According to DSH, a W dopant on a Ca site in CaGa4O7 [C2/c, No. 15] (1 in every 4 substituted) (remark: doubtful: the moment doesn't fit the electron count, so bands are partly filled on this k-mesh) has a computed widest gap in the density of states around E_F of 2.620 eV, a computed E_gap (HOMO-LUMO) of 0.000 eV, a net spin magnetization integrated over the cell of 3.25 Bohr magnetons and a maximum atom-resolved spin moment of 1.715 Bohr magnetons.
At the GAM level, a neutral Ni vacancy (site 1 of 2) in ScNi2AsO6 [R3] (40-atom cell) shows a computed widest gap in the density of states around E_F of 0.728 eV and a computed E_gap (HOMO-LUMO) of 0.000 eV.
At the MS-B86bl level, a (001) thin film of Nb8Pd (parent-cubic {110} orientation, thickness of about 14 Å, with replacement of the outermost niobium by tantalum) shows a work function Φ of 4.67 eV.
At the r2SCAN meta-GGA level, LuLi2Ag3 [P-3m1] shows a N(E) within ~0.4 eV of E_F of 0.455 states/eV per atom.
At the r2SCAN meta-GGA level, a neutral Ir vacancy (4-fold site) in Y2Ir3CoGa4 [P-4m2] (30-atom cell) shows an average outward displacement of the defect's nearest neighbors of -0.362 Å and a largest host-atom relaxation distance of 0.384 Å.
According to BEEF-vdW, Cu2ZrTe3 [C2/m, No. 12] (remark: doubtful: it includes the strain energy of another functional's geometry) has a formation enthalpy of -0.49 eV atom⁻¹.
At the GGA-PBEsol level, a K2S2O5(0 1 0) slab [P21/m, No. 11] (12.3 Å thick film) shows an EA of 2.60 eV.
At the vdW-DF3-opt1 level, a (101) thin film of Sr2Sb2Te (thickness ≈ 12 Å, indices referred to the ordered cell, As substituted for the outermost Sb) shows a work function Φ of 2.77 eV.
At the vdW-DF2 level, a sheet of HgPtCl6 [C2/m] (2 layers) shows an ionization potential (IP) of 6.77 eV.
At the GGA-PBEsol level, Hf3Ir2PdZnIn2 [Amm2, No. 38] shows a formation enthalpy of -0.66 eV atom⁻¹.
At the HSE06+BSE level, a two-dimensional crystal of molybdenum ditelluride [P-6m2, No. 187] (N = 2 layers) shows a lowest direct exciton binding energy of 0.265 eV and an excitation energy of the lowest-lying bright excitonic state of 1.210 eV.
At the GGA-PBEsol level, the neutral Pd vacancy (site 2 of 3) in Pd3NiGe4 [Pm, No. 6] (32-site supercell, all Δμ = 0 relative to the elemental phases) shows a defect formation energy of 1.53 eV.